Calculated properties

PdCoIr2Si2 (space group P3m1, no. 156), -3% (0001) biaxial strain, out-of-plane dimension fixed by r2SCAN+rVV10 → density of states N(E) averaged over approximately EF ± 0.4 eV 0.463 states/eV per atom, spin polarisation near the Fermi level -22.96 %, highest spin magnetic moment among all atomic sites 1.495 μB, E_strain 49.53 meV atom⁻¹, mean biaxial stress (tension positive) -21.95 GPa